V_O with added N near the a-HfO₂/a-In₃GaZn₂O₈ interface (depth in a-HfO₂ = 0.1 Å, relative to interface 1) was studied in HSE06 (remark: one site in one model; a lower structure may be missing; includes a wider rearrangement of the stack; not checked against measurements), where its E_bind of N (isolated-atom reference, positive = stable against loss of the atom), EF at the amorphous In₃GaZn₂O₈ VBM equals 4.98 eV and its binding energy of N relative to a free N atom (positive if bound), Fermi level at midgap of amorphous In₃GaZn₂O₈ equals 2.72 eV. Within HISS, V_O with added N near the a-Al₂O₃/a-InGaZnO₄ interface (depth in a-InGaZnO₄ = 2.5 Å, relative to interface 2) (remark: one site in one model; a nearby site is lower; a lower state of another sort isn't counted; a lower structure may be missing; includes a wider rearrangement of the stack; an unsure charge correction; not checked against measurements) is found to have an E_bind of N (isolated-atom reference, positive = stable against loss of the atom), EF at the amorphous InGaZnO₄ VBM of 5.85 eV and a binding energy of N relative to a free N atom (positive if bound), Fermi level at midgap of amorphous InGaZnO₄ of 4.07 eV. V_O with added N near the a-Al₂O₃/a-InGaZn₄O₇ interface (depth in a-InGaZn₄O₇ = 2.2 Å, relative to interface 1) was studied in r2SCAN (remark: one site in one model; a lower structure may be missing; includes a wider rearrangement of the stack; not checked against measurements), where its detachment energy of nitrogen as a free atom, with the charge state staying at +2 equals 3.06 eV and its E_bind of N (isolated-atom reference, positive = stable against loss of the atom), EF at the amorphous InGaZn₄O₇ VBM equals 3.42 eV. Within HISS, missing O atom with N added, near the boundary of amorphous SiO₂ on amorphous InGaZnO₄ (model 2) (depth in a-SiO₂ = 1.7 Å, relative to interface 1) (remark: one site in one model; includes a wider rearrangement of the stack; not checked against measurements) is found to have a detachment energy of nitrogen as a free atom, with the charge state staying at +2 of 3.07 eV, an E_bind of N (isolated-atom reference, positive = stable against loss of the atom), EF at the amorphous InGaZnO₄ VBM of 3.07 eV and a binding energy of N relative to a free N atom (positive if bound), Fermi level at midgap of amorphous InGaZnO₄ of 3.51 eV.